Simulation summary

When LaN (Fm-3m) is measured, the formation enthalpy is -299.4 kJ/mol (298 K).
Task: estimate the vdW-DF-cx result for rocksalt lanthanum nitride (space group Fm-3m, #225) (remark: doubtful: it includes the strain energy of another functional's geometry).
Answer: ΔEf -1.5 eV/atom

Task: estimate the PBEsol result for La2Mn2O7 (space group Fd-3m).
Answer: ΔEf -2.5 eV/atom

Q: What does MACE-MPA-0 (machine-learned potential) give for Zr2Ni2In (space group P4/mbm)?
A: The ΔEf is -0.5 eV/atom.

Q: What does PBE give for NiFe3AsP (space group Pmc2_1, #26)?
A: The ΔEf is -0.3 eV/atom.

Q: What does SevenNet-0 (machine-learned potential) give for Al2In4PSb5 (space group P3m1, #156)?
A: The ΔEf is -0.1 eV/atom.

Task: estimate the PBEsol result for NbCd2 (space group Fddd, #70).
Answer: ΔEf 0.4 eV/atom

Task: estimate the MACE-MPA-0 (machine-learned potential) result for GaAl6As6P (space group R3m).
Answer: ΔEf -0.5 eV/atom

Task: estimate the r2SCAN+rVV10 result for BiNiO2S (space group P4mm) (remark: doubtful: it includes the strain energy of another functional's geometry).
Answer: ΔEf -0.9 eV/atom

Task: estimate the r2SCAN result for ZrWTa2Si4 (space group Pmm2, #25).
Answer: ΔEf -0.2 eV/atom

Q: What does PBE give for Li2H2SbCl (space group Pm, #6)?
A: The ΔEf is -0.5 eV/atom.

Q: What does PBEsol give for ZrTiPb2O6 (space group P4/mmm, #123)?
A: The ΔEf is -2.4 eV/atom.

Q: What does PBEsol give for Mo2Zr2C3Si (space group P6_3mc, #186)?
A: The ΔEf is -0.5 eV/atom.

Task: estimate the PBE result for Co10Mn4CrGe5 (space group R-3m, #166).
Answer: ΔEf -0.2 eV/atom

Q: What does PET-MAD-S 1.6 (machine-learned potential) give for Ag2CuIn (space group Pmm2)?
A: The ΔEf is 0.0 eV/atom.

Q: What does PBE give for Al5Mo (space group P6_322, #182)?
A: The ΔEf is -0.2 eV/atom.

Q: What does PBEsol give for ScBAl2N4 (space group P-42m, #111)?
A: The ΔEf is -1.2 eV/atom.